First-principles data

Ag2BeSiTe4 [I-4, #82] | AMSET (on r2SCAN's bands) | electron mobility in the cell 241.9 cm² V⁻¹ s⁻¹ | hole mobility in the cell 223.2 cm² V⁻¹ s⁻¹
thallium tantalum sulfide (TlTaS3) [Pnma, #62] | AMSET (on r2SCAN's bands) | electron mobility in the cell 10.8 cm² V⁻¹ s⁻¹ | hole mobility in the cell 8.0 cm² V⁻¹ s⁻¹
YAs3Te6 [P21/m] | AMSET (on r2SCAN's bands) | electron mobility in the cell 175.0 cm² V⁻¹ s⁻¹ | hole mobility in the cell 19.5 cm² V⁻¹ s⁻¹
Sr2Sn [Pnma], light: 638, lifetime: 1, gap: HSE06, bands: semilocal, shift: -0.09 | AMSET (on r2SCAN's bands) (remark: with an input set by hand) | electron mobility in the cell 143.9 cm² V⁻¹ s⁻¹ | hole mobility in the cell 41.9 cm² V⁻¹ s⁻¹
chalcopyrite cadmium silicon arsenide, light: sun, lifetime: 1, gap: HSE06, bands: semilocal | AMSET (on r2SCAN's bands) | electron mobility in the cell 2395.7 cm² V⁻¹ s⁻¹ | hole mobility in the cell 368.0 cm² V⁻¹ s⁻¹
orthorhombic silicon diarsenide | AMSET (on r2SCAN's bands) | electron mobility in the cell 905.6 cm² V⁻¹ s⁻¹ | hole mobility in the cell 397.9 cm² V⁻¹ s⁻¹
Tl4SiS4 [Cc] | AMSET (on r2SCAN's bands) (remark: without piezoelectric scattering) | electron mobility in the cell 7.4 cm² V⁻¹ s⁻¹ | hole mobility in the cell 4.0 cm² V⁻¹ s⁻¹
Cu2SiS3 [Cmc21, #36] | AMSET (on r2SCAN's bands) | electron mobility in the cell 200.0 cm² V⁻¹ s⁻¹ | hole mobility in the cell 139.4 cm² V⁻¹ s⁻¹
LiSiB [F-43m, #216] | AMSET (on r2SCAN's bands) | electron mobility in the cell 1252.0 cm² V⁻¹ s⁻¹ | hole mobility in the cell 866.6 cm² V⁻¹ s⁻¹
Cs3NbCl8 [P63mc] | AMSET (on r2SCAN's bands) | electron mobility in the cell 0.1 cm² V⁻¹ s⁻¹ | hole mobility in the cell 0.3 cm² V⁻¹ s⁻¹
half-Heusler ScRhTe | AMSET (on r2SCAN's bands) | electron mobility in the cell 178.3 cm² V⁻¹ s⁻¹ | hole mobility in the cell 300.5 cm² V⁻¹ s⁻¹
RuSi4P4 [P1, #1] | AMSET (on r2SCAN's bands) | electron mobility in the cell 401.4 cm² V⁻¹ s⁻¹ | hole mobility in the cell 93.5 cm² V⁻¹ s⁻¹